CuCdGeO4 in #62 by HSE06 => formation enthalpy -1.26 eV atom⁻¹
Na2CuZnAl3Si2 in Imm2 by r2SCAN => formation enthalpy -0.14 eV atom⁻¹
BiIn2O3F3 in #29 by r2SCAN => formation enthalpy -2.16 eV atom⁻¹
Ti6RhGa in #187 by r2SCAN => formation enthalpy -0.30 eV atom⁻¹
Lu2Sc3O7 in #12 by PBEsol => formation enthalpy -3.52 eV atom⁻¹
Ti3N2S in #194 by r2SCAN => formation enthalpy -1.77 eV atom⁻¹
CaTi3O7 in #62 by r2SCAN => formation enthalpy -3.29 eV atom⁻¹
Bi2TeF4 in #8 by r2SCAN+D4 => formation enthalpy -1.93 eV atom⁻¹